Relaxed structures from a DFT study of one impact of a neutral 50 eV Ar atom on bare Cu(111); on a line that passes 0.53 Å from Cu at the top and 1.92 Å from Cu at the top

They can include metastable forms, forms that only their symmetry keeps from distorting, and reference structures, such as a clean host or a free molecule. Many lattices were held, and may come from another functional. Learned potentials proposed many of the starting structures, and made any amorphous part.

A slab after an impact (155 Cu atoms), relaxed in r2SCAN with the first 31 atoms held:
155
Lattice="13.0813 5.035 0 -10.9011 8.8113 0 0 0 22.2" pbc="T T F"
Cu 0.727 1.259 2
Cu -1.453 2.518 2
Cu 2.907 2.518 2
Cu -3.634 3.776 2
Cu 0.727 3.776 2
Cu 5.087 3.776 2
Cu 9.448 3.776 2
Cu -5.814 5.035 2
Cu -1.454 5.035 2
Cu 2.907 5.035 2
Cu 7.267 5.035 2
Cu 11.628 5.035 2
Cu -3.634 6.294 2
Cu 0.727 6.294 2
Cu 5.087 6.294 2
Cu 9.448 6.294 2
Cu -5.814 7.552 2
Cu -1.454 7.552 2
Cu 2.907 7.552 2
Cu 7.267 7.553 2
Cu -7.994 8.811 2
Cu -3.634 8.811 2
Cu 0.727 8.811 2
Cu 5.087 8.811 2
Cu -5.814 10.07 2
Cu -1.453 10.07 2
Cu 2.907 10.07 2
Cu -3.634 11.329 2
Cu 0.727 11.329 2
Cu 5.087 11.329 2
Cu 2.907 12.587 2
Cu -0.735 1.264 4.087
Cu -2.913 2.517 4.086
Cu 1.449 2.516 4.086
Cu 5.821 2.519 4.081
Cu -0.724 3.785 4.088
Cu 3.633 3.774 4.081
Cu 7.99 3.783 4.084
Cu -2.904 5.029 4.082
Cu 1.458 5.033 4.082
Cu 5.808 5.032 4.08
Cu 10.177 5.034 4.085
Cu -5.082 6.298 4.077
Cu -0.73 6.297 4.088
Cu 3.633 6.299 4.082
Cu 7.995 6.297 4.081
Cu -7.265 7.546 4.082
Cu 1.449 7.544 4.082
Cu 5.819 7.549 4.082
Cu -2.907 7.551 4.077
Cu -9.446 8.814 4.082
Cu -5.095 8.813 4.078
Cu -0.723 8.814 4.086
Cu 3.63 8.81 4.08
Cu 7.988 8.817 4.083
Cu -7.27 10.074 4.082
Cu -2.906 10.062 4.077
Cu 1.452 10.067 4.081
Cu 5.81 10.064 4.079
Cu -0.734 11.328 4.084
Cu 3.631 11.331 4.08
Cu 1.454 12.583 4.082
Cu -0.003 0.002 6.166
Cu 2.164 1.26 6.16
Cu -0.011 2.516 6.175
Cu 4.353 2.517 6.159
Cu -2.185 3.776 6.161
Cu 2.178 3.786 6.163
Cu 6.536 3.776 6.162
Cu -4.363 5.033 6.154
Cu 0.003 5.035 6.174
Cu 4.366 5.035 6.157
Cu 8.712 5.033 6.164
Cu -6.545 6.294 6.155
Cu -2.175 6.3 6.156
Cu 2.173 6.294 6.161
Cu 6.536 6.3 6.163
Cu 10.898 6.294 6.174
Cu -8.725 7.545 6.158
Cu -4.359 7.546 6.15
Cu 4.355 7.544 6.154
Cu 8.716 7.548 6.168
Cu 0.011 7.551 6.18
Cu -6.54 8.814 6.153
Cu -2.186 8.81 6.154
Cu 2.179 8.814 6.16
Cu 6.539 8.808 6.162
Cu -4.364 10.073 6.152
Cu 0.003 10.057 6.166
Cu 4.365 10.061 6.154
Cu -2.177 11.329 6.154
Cu 2.182 11.324 6.162
Cu 0.002 12.588 6.158
Cu 2.899 2.511 8.23
Cu -3.634 3.779 8.231
Cu 0.719 3.777 8.248
Cu 5.083 3.791 8.25
Cu 9.449 3.767 8.229
Cu -5.813 5.026 8.236
Cu -1.457 5.038 8.236
Cu 2.903 5.032 8.245
Cu -3.641 6.297 8.228
Cu 5.087 6.295 8.244
Cu 9.442 6.297 8.249
Cu -5.819 7.549 8.228
Cu -1.446 7.544 8.241
Cu 2.908 7.545 8.235
Cu -8.001 8.811 8.226
Cu -3.63 8.813 8.227
Cu 5.082 8.806 8.24
Cu -5.817 10.072 8.232
Cu -1.447 10.062 8.233
Cu 2.908 10.061 8.249
Cu -3.641 11.327 8.232
Cu 0.729 11.33 8.238
Cu 5.084 11.317 8.233
Cu 2.898 12.597 8.237
Cu 0.701 1.262 8.284
Cu -1.451 2.505 8.29
Cu 7.263 5.038 8.251
Cu 11.629 5.05 8.27
Cu 0.736 6.305 8.293
Cu 7.248 7.542 8.281
Cu 0.745 8.81 8.285
Cu -2.928 2.52 10.294
Cu 1.459 2.522 10.294
Cu 5.826 2.514 10.316
Cu 3.641 3.747 10.318
Cu -0.727 3.795 10.296
Cu 7.994 3.771 10.311
Cu -2.906 5.03 10.307
Cu 10.165 5.028 10.291
Cu 3.619 6.246 10.307
Cu -5.086 6.298 10.303
Cu -7.261 7.546 10.306
Cu -2.91 7.546 10.307
Cu -9.432 8.807 10.29
Cu -5.089 8.812 10.304
Cu -0.725 8.807 10.315
Cu 3.623 8.843 10.323
Cu 7.989 8.818 10.32
Cu -7.268 10.055 10.31
Cu -2.901 10.058 10.307
Cu 5.813 10.068 10.32
Cu -0.734 11.33 10.31
Cu 3.629 11.341 10.312
Cu 1.457 12.586 10.291
Cu 1.452 5.023 10.368
Cu 5.811 5.028 10.376
Cu -0.729 6.298 10.363
Cu 7.994 6.287 10.37
Cu 5.812 7.546 10.396
Cu 1.481 7.552 10.404
Cu 1.442 10.082 10.373
Cu 4.176 7.518 12.181

A slab after an impact (155 Cu atoms), relaxed in r2SCAN with the first 31 atoms held:
155
Lattice="13.0813 5.035 0 -10.9011 8.8113 0 0 0 22.2" pbc="T T F"
Cu 0.727 1.259 2
Cu -1.453 2.518 2
Cu 2.907 2.518 2
Cu -3.634 3.776 2
Cu 0.727 3.776 2
Cu 5.087 3.776 2
Cu 9.448 3.776 2
Cu -5.814 5.035 2
Cu -1.454 5.035 2
Cu 2.907 5.035 2
Cu 7.267 5.035 2
Cu 11.628 5.035 2
Cu -3.634 6.294 2
Cu 0.727 6.294 2
Cu 5.087 6.294 2
Cu 9.448 6.294 2
Cu -5.814 7.552 2
Cu -1.454 7.552 2
Cu 2.907 7.552 2
Cu 7.267 7.553 2
Cu -7.994 8.811 2
Cu -3.634 8.811 2
Cu 0.727 8.811 2
Cu 5.087 8.811 2
Cu -5.814 10.07 2
Cu -1.453 10.07 2
Cu 2.907 10.07 2
Cu -3.634 11.329 2
Cu 0.727 11.329 2
Cu 5.087 11.329 2
Cu 2.907 12.587 2
Cu -0.731 1.267 4.088
Cu -2.908 2.521 4.084
Cu 1.452 2.517 4.089
Cu 5.822 2.52 4.081
Cu -0.721 3.787 4.089
Cu 3.636 3.775 4.081
Cu 7.991 3.785 4.084
Cu -2.902 5.03 4.082
Cu 1.462 5.035 4.084
Cu 5.811 5.034 4.079
Cu 10.178 5.037 4.086
Cu -5.079 6.301 4.078
Cu -0.726 6.297 4.087
Cu 3.635 6.301 4.082
Cu 7.998 6.301 4.082
Cu -7.263 7.548 4.082
Cu 1.452 7.547 4.08
Cu -2.904 7.552 4.076
Cu 5.821 7.551 4.081
Cu -9.441 8.816 4.083
Cu -5.092 8.814 4.077
Cu -0.721 8.816 4.083
Cu 3.634 8.813 4.08
Cu 7.99 8.82 4.082
Cu -7.267 10.076 4.083
Cu -2.903 10.064 4.078
Cu 1.454 10.071 4.081
Cu 5.814 10.068 4.077
Cu -0.73 11.333 4.084
Cu 3.632 11.333 4.08
Cu 1.457 12.591 4.082
Cu 0.003 0.003 6.165
Cu 2.175 1.26 6.161
Cu 0.005 2.522 6.182
Cu 4.358 2.519 6.159
Cu -2.177 3.778 6.161
Cu 2.184 3.789 6.163
Cu 6.54 3.777 6.162
Cu -4.356 5.038 6.154
Cu 0.008 5.037 6.173
Cu 4.371 5.037 6.156
Cu 8.715 5.038 6.165
Cu -6.54 6.297 6.156
Cu -2.171 6.302 6.155
Cu 2.183 6.297 6.158
Cu 6.538 6.302 6.158
Cu 10.906 6.304 6.171
Cu -4.354 7.548 6.151
Cu 4.361 7.55 6.155
Cu -8.717 7.551 6.159
Cu 0.016 7.553 6.169
Cu 8.722 7.551 6.164
Cu -6.532 8.817 6.153
Cu -2.179 8.812 6.153
Cu 2.184 8.818 6.156
Cu 6.547 8.818 6.158
Cu -4.358 10.075 6.152
Cu 0.006 10.065 6.16
Cu 4.371 10.065 6.154
Cu -2.174 11.331 6.156
Cu 2.19 11.33 6.16
Cu 0.003 12.597 6.16
Cu 2.911 2.515 8.232
Cu -3.627 3.784 8.231
Cu 9.45 3.778 8.232
Cu -5.808 5.029 8.236
Cu -1.445 5.039 8.237
Cu 2.906 5.033 8.24
Cu 7.262 5.037 8.249
Cu -3.636 6.297 8.23
Cu 5.09 6.296 8.243
Cu 9.45 6.301 8.244
Cu -1.445 7.545 8.237
Cu 2.918 7.548 8.237
Cu -5.81 7.556 8.229
Cu -7.995 8.813 8.227
Cu -3.622 8.818 8.226
Cu 5.087 8.811 8.239
Cu -5.811 10.075 8.231
Cu -1.44 10.067 8.232
Cu 2.916 10.062 8.242
Cu -3.635 11.33 8.233
Cu 0.732 11.338 8.229
Cu 5.096 11.324 8.233
Cu 2.905 12.598 8.238
Cu 0.711 1.262 8.277
Cu -1.445 2.508 8.285
Cu 0.725 3.771 8.256
Cu 5.086 3.793 8.251
Cu 11.64 5.057 8.266
Cu 0.74 6.309 8.277
Cu 7.25 7.548 8.255
Cu 0.748 8.812 8.254
Cu -2.928 2.521 10.288
Cu 1.457 2.518 10.298
Cu 5.828 2.517 10.307
Cu 3.638 3.747 10.323
Cu -0.727 3.801 10.305
Cu 7.993 3.78 10.322
Cu -2.905 5.032 10.308
Cu 1.445 5.02 10.349
Cu 10.168 5.033 10.285
Cu 3.614 6.244 10.316
Cu -5.077 6.303 10.306
Cu -0.734 6.3 10.348
Cu 7.995 6.298 10.318
Cu -7.253 7.546 10.308
Cu -2.904 7.555 10.307
Cu -9.417 8.811 10.29
Cu -5.086 8.814 10.305
Cu -0.719 8.814 10.309
Cu 3.631 8.835 10.322
Cu 7.99 8.82 10.314
Cu -7.259 10.063 10.309
Cu -2.898 10.065 10.305
Cu 1.447 10.086 10.317
Cu 5.816 10.071 10.319
Cu -0.729 11.337 10.308
Cu 3.632 11.339 10.309
Cu 1.461 12.598 10.289
Cu 5.806 5.031 10.38
Cu 5.824 7.547 10.379
Cu 1.471 7.553 10.391
Cu 4.247 7.507 12.177
